Computed values

formula, symmetry, system, functional, remark, result
BaSrPt2Ge6, Amm2, -1.5% uniaxial strain along [001], DFT-PBEsol, without LO-TO splitting, ω_max(Γ) 238 cm-1
rhombohedral CsInS2, R-3m, -, DFT-PBEsol, -, atomic volume 26.2 Å^3/atom